Simulation summary

Formula	Space group	Case	Theory	Volume [Å³/atom]
Al6N3PAs2	Cm	under uniaxial strain of -1.5% in the [001] direction	PET-OMAD-S (machine-learned potential)	15.2